First-principles data

Au₃Co₃Sn₂ [Pm, no. 6], +1% uniaxial strain parallel to [010] / PBEsol+DMFT / maximum PM-phase persistent d-shell moment 0.691 μ_B / maximum short-time (τ = 0) d-shell moment 1.515 μ_B / quasiparticle mass enhancement 2.143
Ti5Cu6Al [Immm], +0.8% biaxial strain in the (010) plane / PBEsol+DMFT / maximum PM-phase persistent d-shell moment 0.744 μ_B / maximum short-time (τ = 0) d-shell moment 1.764 μ_B / quasiparticle mass enhancement 1.527